Calculated properties

r²SCAN+U shifted to the HSE06 gap predicts that SrMn3(CO3)4 in R32 has a long-wavelength refractive index of 1.70, an optical permittivity ε_opt of 2.90, an optical constant n at 589 nm of 1.72, a long-wavelength birefringence of 0.182, a Δn(589 nm) of 0.194 and a reciprocal dispersive power of 50.

r²SCAN+rVV10 shifted to the HSE06 gap gives C30H28N6NiO4S2 in P-1 a direct absorption onset at α = 1 μm⁻¹ of 2.98 eV, a calculated offset of the absorption onset above the band gap of 0.12 eV, a direct absorption onset at α = 10 μm⁻¹ of 3.15 eV, a 589 nm absorption coefficient due to k-conserving transitions of 0.00 per μm and a theoretical maximum power conversion efficiency of a 0.5 μm thick solar cell from direct absorption of 4.8 %.

r²SCAN+rVV10 predicts that (CH3NH3)2NaRuCl6 in C2/m has a volume of 12.5 Å³/atom.

r2SCAN gives YIrAl4Si2 in P4/mmm a calculated SOC-corrected band gap of 0.00 eV.

r²SCAN+U shifted to the HSE06 gap gives LiNiAlF6 in P42nm a direct absorption onset at α = 1 μm⁻¹ of 6.74 eV, a calculated offset of the absorption onset above the band gap of 0.11 eV, a direct absorption onset at α = 10 μm⁻¹ of 7.14 eV, a 589 nm absorption coefficient due to k-conserving transitions of 0.00 per μm and a theoretical maximum power conversion efficiency of a 0.5 μm thick solar cell from direct absorption of 0.0 %.

r2SCAN predicts that SrAl4 in I4/mmm has a shortest Al–Al bond length of 2.62 Å and a shortest Sr–Al bond length of 3.41 Å.

r2SCAN predicts that Ca3Au7Sn3 in P6_3/m has a shortest Au–Sn bond length of 2.76 Å and a shortest Ca–Au bond length of 2.95 Å.

r²SCAN+U+rVV10 predicts that TlBaMnCl5 in C2/c has a distance to the convex hull of 138 meV per atom, a mass density of 3.55 g/cm3 and a formation enthalpy with spin-orbit coupling of -1.871 eV atom⁻¹.

r2SCAN gives double perovskite Ca2MgTeO6 a Bader volume averaged over Ca sites of 11.5 Å³, a Bader volume averaged over Mg sites of 4.6 Å³, a Bader volume averaged over Te sites of 8.2 Å³ and a Bader volume averaged over O sites of 13.5 Å³.

r²SCAN+rVV10 gives C20H14OS in P21/m a distance to the convex hull of 198 meV per atom, a cohesive energy of the solid of 5.35 eV atom⁻¹ and a mass density of 1.43 g/cm3.

r2SCAN gives NiRh4Pt3 in I4/mmm a modulus of elasticity in shear of 118 GPa, a Young's modulus of 306 GPa, a negative ratio of transverse to axial strain of 0.30, a mass density of 15.6 g/cm3, a modulus of hydrostatic compression of 254 GPa and a universal anisotropy index A^U of 0.36.

HSE06 predicts that NdBrF2 in R-3m (remark: 4f levels left out) has a calculated electronic band gap of 6.24 eV.

r2SCAN gives Ru2Si in C2/m a stiffness coefficient c11 of 468 GPa, a stiffness coefficient c12 of 171 GPa, a stiffness coefficient c13 of 213 GPa, a stiffness coefficient c22 of 448 GPa, a stiffness coefficient c23 of 188 GPa and a stiffness coefficient c33 of 530 GPa.

r²SCAN shifted to the HSE06 gap predicts that Y2InNpO8 in Cmmm has a long-wavelength refractive index of 2.09, an optical permittivity ε_opt of 4.38, an optical constant n at 589 nm of 2.18, a long-wavelength birefringence of 0.149, a Δn(589 nm) of 0.163 and a reciprocal dispersive power of 16.

r2SCAN predicts that Nb6MoZn in I4/mmm has a CIELAB lightness L* of 84, a redness (a*) of 4, a color parameter b* of 5 and a metric chroma C*_ab of 7.

r2SCAN gives V2Cr6Mn in C2/m a D(E_F) of 0.42 per eV per atom.

r2SCAN predicts that Ti4Nb3Al in P4/mmm (remark: With all its spins parallel, the crystal lies 20 meV per spin above this order in r2SCAN, which is far less than in the model. So its spins don't follow the model, and none of these values can be relied on) has a mean atomic spin moment of titanium including its induced spin density of 1.08 Bohr magnetons.

r²SCAN+rVV10 gives C22H12Br4FeO2S16 in P1 a volume of 15.6 Å³/atom.

r²SCAN+U gives SrCa7Co6Fe2O24 in Amm2 a volume of 10.7 Å³/atom.

r2SCAN gives Ra3Al2Ge2 in Immm a D(E_F) of 0.39 per eV per atom.

r²SCAN+rVV10 predicts that AgGaCl5 in C2/c has a distance to the convex hull of 13 meV per atom, a cohesive energy of the solid of 2.85 eV atom⁻¹ and a mass density of 3.16 g/cm3.

r²SCAN+rVV10 gives Cs2ReCl5F in I4mm a Bader volume averaged over Cs sites of 36.0 Å³, a Bader volume averaged over Re sites of 12.9 Å³, a Bader volume averaged over Cl sites of 29.7 Å³ and a Bader volume averaged over F sites of 18.3 Å³.

r²SCAN+rVV10 gives Ca4AgN in Cmcm an electric field gradient V_zz at Ag of 3.07 ×10²¹ V/m², a (V_xx − V_yy)/V_zz at the Ag site of 0.28, an electric field gradient V_zz at N of -0.25 ×10²¹ V/m², a (V_xx − V_yy)/V_zz at the N site of 0.17, an absolute value of the nuclear quadrupole coupling constant of nitrogen of 0.121 MHz and a highest zero-field quadrupole resonance frequency of the N nuclei of 0.096 MHz.

r²SCAN+U gives CuSbBO5 in C2/c a Cu 3d orbital occupancy per atom of 9.2, a VBM-referenced center of mass of the occupied Cu 3d partial DOS of -3.01 eV, a Sb 5s orbital occupancy per atom of 0.7, a VBM-referenced center of mass of the occupied Sb 5s partial DOS of -8.79 eV, a Sb 5p orbital occupancy per atom of 1.1 and a VBM-referenced center of mass of the occupied Sb 5p partial DOS of -5.46 eV.

r²SCAN + spin-orbit coupling gives RbK2AlP2 in Ibam a r2SCAN gap with SOC of 1.05 eV.

r2SCAN predicts that HfCrGa5 in P4/mmm has a D(E_F) of 0.31 per eV per atom.

r²SCAN+rVV10 gives C18H10CuN4O4 in P-1 a mean net atomic charge of Cu from Bader analysis of 1.21 e, a mean net atomic charge of C from Bader analysis of 0.43 e, a mean net atomic charge of O from Bader analysis of -1.24 e, a mean net atomic charge of N from Bader analysis of -1.28 e and a mean net atomic charge of H from Bader analysis of 0.11 e.

r2SCAN predicts that Sc2Sb in P4/nmm has a logarithmic derivative of the magnetic moment with respect to volume of 1.25 and a modulus of hydrostatic compression of 76.0 GPa.

r2SCAN gives RbNbNiS3 in P2_1/m an absorptive part of the interband relative permittivity at 3 eV of 7.8 and an absorptive part of the interband relative permittivity at 5 eV of 4.6.

r2SCAN predicts that GdYPt2Ga4 in Amm2 has a N(E_F) with SOC of 0.35 per eV per atom.

r2SCAN predicts that Ca5ZnGa4 in P4/mmm has an electric field gradient V_zz at Zn of 1.09 ×10²¹ V/m², a (V_xx − V_yy)/V_zz at the Zn site of 0.00, an absolute value of the nuclear quadrupole coupling constant of zinc of 3.21 MHz and a highest zero-field quadrupole resonance frequency of the Zn nuclei of 0.962 MHz.

HSE06 gives InV2O6 in P-1 a calculated electronic band gap of 2.27 eV.